DFT results

GaBe2CuSe4 (No. 121) | r²SCAN | calculated VBM–CBM gap: 2.00 eV